GGA-PBE run on (001)-oriented Ta2WSi6 surface [C222], 19.6 Å thick film (remark: doubtful: it includes the strain energy of another functional's geometry) finished: surface formation energy = 2.25 J/m²
GGA-PBE run on (010)-oriented HfTiO4 surface [P21212], 5.1 Å thick film (remark: doubtful: it includes the strain energy of another functional's geometry) finished: surface formation energy = 1.01 J/m²
GGA-PBEsol run on (10-10)-oriented LiGaS2 surface [P-3m1], 18.3 Å thick film finished: surface formation energy = 0.53 J/m²
GGA-PBEsol run on (11-20)-oriented GaAlP2 surface [P3m1], 7.7 Å thick film finished: surface formation energy = 0.83 J/m²
GGA-PBE run on (010)-oriented TiVO4 surface [Pmn21], 7.4 Å thick film finished: surface formation energy = 0.42 J/m²
GGA-PBE run on (001)-oriented LuTaO4 surface [P2/c], 5.2 Å thick film finished: surface formation energy = 1.18 J/m²
SevenNet-l3i5+D3(BJ) (machine-learned potential) run on (100)-oriented RbTlO surface [P4/nmm], 12.7 Å thick film finished: surface formation energy = 0.22 J/m²
GGA-PBEsol run on (100)-oriented Mg3SSeTe surface [Imm2], 8.5 Å thick film finished: surface formation energy = 0.45 J/m²
MACE-MPA-0 (machine-learned potential) run on (010)-oriented TaNbAsP surface [Imm2], 6.8 Å thick film finished: surface formation energy = 2.10 J/m²
LAK run on MgCdZn2Te4 [Cm], (010) surface, 11.0 Å film (remark: doubtful: it includes the strain energy of another functional's geometry) finished: surface formation energy = 0.31 J/m²
SevenNet-l3i5 (machine-learned potential) run on (110)-oriented SrSi2 surface [I41/amd], 7.7 Å thick film finished: surface formation energy = 0.51 J/m²
GGA-PBE run on (001)-oriented CoFe surface [Imma], 12.1 Å thick film finished: surface formation energy = 2.25 J/m²
GGA-PBEsol run on zinc-blende HgSe [F-43m], (110) surface, 11.1 Å film (remark: doubtful: it includes the strain energy of another functional's geometry) finished: surface formation energy = 0.21 J/m²
GGA-PBEsol run on TiWN2 [P-6m2], (11-20) surface, 8.5 Å film finished: surface formation energy = 3.14 J/m²
r2SCAN meta-GGA run on (010)-oriented InAlN2 surface [Pna21], 10.0 Å thick film (remark: doubtful: it includes the strain energy of another functional's geometry) finished: surface formation energy = 1.96 J/m²
PET-OMat-S (machine-learned potential) run on rock-salt TiN [Fm-3m], (001) surface, 8.4 Å film finished: surface formation energy = 1.10 J/m²
GGA-PBEsol run on BaPtAs [P213], (001) surface, 13.4 Å film finished: surface formation energy = 0.79 J/m²
DFT-LDA run on (0001)-oriented MnCo2 surface [P-3m1], 11.8 Å thick film (remark: doubtful) finished: surface formation energy = 2.76 J/m²
GGA-PBEsol run on (001)-oriented orthorhombic BaI2 surface, 5.3 Å thick film finished: surface formation energy = 0.09 J/m²
PET-OMat-S (machine-learned potential) run on (101)-oriented VSb2 surface [I4/mcm], 10.5 Å thick film finished: surface formation energy = 0.66 J/m²
r2SCAN+rVV10 run on (11-20)-oriented HfNb2 surface [P-3m1], 4.7 Å thick film (remark: doubtful: it includes the strain energy of another functional's geometry) finished: surface formation energy = 2.21 J/m²
MACE-MPA-0 (machine-learned potential) run on (111)-oriented cuprite-type Ag2O surface, 8.3 Å thick film finished: surface formation energy = 0.51 J/m²
Buckingham (force field) run on (010)-oriented TiO2 surface [Pnma], 3.8 Å thick film (remark: doubtful) finished: surface formation energy = 0.83 J/m² [measured: TiO2 (rutile, P42/mnm): mean surface energy 2.2 J/m² (surface enthalpy)]
DFT-LDA run on (11-20)-oriented ZnSiN2 surface [P3m1], 6.1 Å thick film finished: surface formation energy = 1.65 J/m²